| Compound | Space group | System | Functional | Result |
|---|---|---|---|---|
| rhombohedral V3Mo3Si2 | R32 | strained +1.8% in shear between [1-100] and [0001] | PET-MAD-S 1.6 (machine-learned potential) | strain energy per atom 1.884 meV per atom; shear stress τ 2.526 GPa |
| monoclinic CuAuBi2Te6 | Cm | uniaxially strained by +1.6% along [001] | DFT (PBEsol) | strain energy per atom 1.040 meV per atom; longitudinal stress in uniaxial tension (+) or compression (−) 0.647 GPa |